compound, symmetry, functional, electron effective mass [m₀]
AgBC4P2N2, Cmm2, TPSS, 2.68